crystal, symmetry, case, theory, remark, result
ordered Sc0.5In0.5N, R-3m, -, PET-MAD-S 1.6+D3(BJ) (machine-learned potential), without LO-TO splitting, highest zone-center phonon frequency 616 cm⁻¹
Bi2S3, -, "sheet, on the lattice of Bi2Se3", HSE06@PBE, -, calculated smallest direct gap 1.983 eV
intermetallic CaAg3, I4/mmm, -, LDA, -, lattice constant a 4.234 Å; lattice constant c 8.292 Å; density 8.124 g/cm³; mean distance to the nearest neighbour 2.963 Å
YCuTi2O6 (yttrium copper titanium oxide), Pmn2_1, -, SevenNet-0 (machine-learned potential), -, bulk modulus 104 GPa